Computed values

crystal & space group & case & theory & result \\
\hline
Mo2AlTaNb4 & P4/mmm & - & MS1 & DOS within ~0.4 eV of E$_F$ 0.761 states/eV per atom \\
C15 ScCo$_2$ & - & neutral missing cobalt atom (V$_\text{Co}$), 24-site supercell & r²SCAN & DOS within ~0.4 eV of E$_F$ 0.796 states/eV per atom; spin polarization near E$_F$ -43.92 %; total spin magnetic moment of the cell 16.11 Bohr magnetons; maximum site-projected spin moment 1.580 Bohr magnetons \\